First-principles data

DFT-r2SCAN gives diffusion of the Al self-interstitial along the (101)[010] symmetric tilt grain boundary in θ-CuAl2 (remark: not checked against measurements; the defect's lowest form includes an antisite, and might come apart; a lower structure of the clean boundary exists) a defect segregation energy with respect to bulk CuAl2 (negative = bound) of -0.77 eV.